Computed values

SnCaBaAs₂ in Cmc2₁ was studied in HSE06, where its calculated smallest direct gap equals 1.239 eV.

Within TASK, ordered CdGe₀.₅Si₀.₅N₂ in I4̄2m is found to have a calculated smallest direct gap of 1.485 eV.

Within DD-RSH-CAM, C13H6F4O4S in P212121 is found to have a calculated smallest direct gap of 5.496 eV.

Within rVV10, C₅H₄O₃ in P2₁/c is found to have a calculated smallest direct gap of 3.366 eV.